Simulation summary

Formula & Symmetry & Method & Volume [Å³ per atom] \\
\hline
Mg$_{2}$AlNbO$_{6}$ & No. 225 & r²SCAN & 11 \\